Simulation summary

TiNb3O6 [R-3, #148]; HSE06, on the structure from r2SCAN, of the electrons alone, at long wavelengths; birefringence in HSE06 0.113; refractive index in HSE06 2.759